Computed values

| Crystal | Case | Method | Remark | Result |
|---|---|---|---|---|
| Cu(111) (clean surface) | reaction [C5H9O2]* + Hf(NMe2)4 → NMe2* + [C5H9O2]Hf(NMe2)3* (Hf(NMe2)4 = tetrakis(dimethylamido)hafnium) at a full inhibitor layer of pivalic acid (bound by tBuCOOH → C5H9O2* + ½ H2; 3.4 per nm²), 1.48 nm² periodic slab model | r2SCAN+rVV10 | not checked against measurements; from a constrained structure, not a true saddle | transition-state energy (relative to the separated reactants) 1.28 eV; activation barrier (from the adsorbed state) 1.90 eV |
| D022 Al3Nb(112) / 7 atomic planes of Ta-terminated rock-salt TaN(111) / D022 Al3Nb(112) junction | layers named in order from the bottom, domain matching 3:10:3 in surface cells, strain within 1.4%, close-packed rows offset in azimuth by 28° then 28° relative to the preceding layer, two leads crystallographically aligned | LAK + Landauer transport | the same calculation in r2SCAN missed its lab check on sharp joins of pure metals; an idealized interface; sensitive to the cell, as the crystal has few channels; a lower structure may exist | specific resistance 19.6 fΩ m²; mean electron reflection probability 65.0 %; Landauer conductance per area 0.03323 ×10¹⁵ S/m² |